YCu4Rh3(SO4)8 in C2/m / HSE06 hybrid DFT / theoretical E_gap 1.8 eV